Computed values

F on O's site next to interstitial F in monoclinic HfO2 (P21/c) (charge +1, spin 1/2, on the O site with 3 Hf at a mean 2.08 Å, about C1 symmetry, nucleus: Hf with 7 O at 2.06 to 2.20 Å, 2.16 Å from the atom with the most spin) was studied in HSE06 (remark: a lower, rearranged state exists; the isotropic part lacks core polarization), where its ¹⁷⁷Hf principal hyperfine coupling constant (smallest in magnitude) equals -17.8 MHz, its hafnium-177 hyperfine interaction tensor eigenvalue with the middle absolute value equals -18.9 MHz and its ¹⁷⁷Hf HFC principal value Aii (greatest in magnitude) equals -20.7 MHz.
The band of the O-H stretch of OH bonded to Hf and Si (one mode per cell) at the reacting site after the step O-H* + Hf(OMe)4 → O-Hf(OMe)3* + MeOH on hydroxylated α-cristobalite SiO₂(101) (single silanols, 4.9 OH/nm²) (cell area 1.6 nm²) was studied in PBEsol (remark: such values missed their lab check in r2SCAN+rVV10; the product may have lower forms), where its band position (harmonic approximation) equals 3463 1/cm.
An O atom (neighbours In at 2.03 Å (which has 5 O), In at 2.07 Å (5 O), In at 2.10 Å (6 O); 2.58 Å from the defect) at an O vacancy holding one H (charge +1; as H on metal; the missing O was bonded to 1 In and 3 Zn; nearest metals Zn at 1.9 Å, Zn at 2.3 Å, In at 2.6 Å, Zn at 2.9 Å and Ga at 3.2 Å) in amorphous InGaZnO₄ quenched at 270 K/ps was studied in LAK on r2SCAN geometries (remark: such values missed their lab check; a learned potential made the glass; includes a lasting rearrangement of the glass), where its C_Q (e²qQ/h) of ¹⁷O equals 4.75 MHz and its η (EFG) equals 0.32.
Within r2SCAN on r2SCAN+rVV10 geometries, a surface Ru atom (bonded to 9 Ru, and to Al and C of the adsorbate; 0.1 Å above the adsorbate-free surface's top heavy atom; one of 2 alike) beside intact adsorbed AlHMe2 on clean Ru(0001) (θ = 0.99 nm⁻²) (remark: at best metastable, as a reacted form is lower) is found to have a Q_Bader of Ru (ground state) of -0.15 e and a Bader charge on core-ionised Ru, counting the hole's positive charge of -0.38 e.
A surface Mo atom (bonded to O and 10 Mo, and to N of the adsorbate; 1.1 Å below the adsorbate-free surface's top heavy atom; one of 2 alike) beside reacted HfCp(NMe2)3 (split into C9H17HfN2 (on Mo and O) and C2H6N (on Mo)) on Mo(110) with half a monolayer of O adsorbed at three-fold hollows in a (2×1) pattern (θ = 0.89 nm⁻²) was studied in PBEsol ΔSCF on r2SCAN+rVV10 geometries (remark: its lab check passed, but had no case like this; other products may be lower), where its Mo 3d5/2 core-electron binding energy (CEBE) from EF on a scale anchored to one measured line equals 228.13 eV and its ΔEB(Mo 3d5/2) relative to the substrate line equals 0.24 eV.
a 2-atom Cu cluster on Si(100)-(2×1):H with one H on each dimer atom (putative global minimum, unreacted with the surface) was studied in rev-vdW-DF2 (remark: the same calculation in r2SCAN+rVV10 missed its lab check), where its formation energy per atom relative to the bulk metal equals 1.41 eV and its per-atom atomisation energy of the adsorbed cluster into gas-phase atoms, leaving the clean slab equals 2.19 eV.